We ran PET-MAD-S 1.6 (machine-learned potential) on ordered InSb₀.₅As₀.₅ in P-4m2 and found that its Γ-point frequency of the computational cell's topmost phonon branch is 198.4 cm⁻¹ and its E_mix (ref. InAs and InSb, both F-43m) is 24.91 meV atom⁻¹.
We ran PBE+U on Li₃In₂CoO₆ in C2/m and found that its Γ-point frequency of the computational cell's topmost phonon branch is 523.6 cm⁻¹ and its E_mix (ref. LiCoO₂ and LiInO₂, both R-3m) is 29.01 meV atom⁻¹.
We ran MACE-MPA-0 (machine-learned potential) on an ultrathin sheet of BP and found that its Γ-point frequency of the computational cell's topmost phonon branch is 748.9 cm⁻¹.
We ran rigid-ion Morse (force field) on ordered Si₀.₇₅Ge₀.₂₅O₂ in C2 and found that its Γ-point frequency of the computational cell's topmost phonon branch is 1082 cm⁻¹.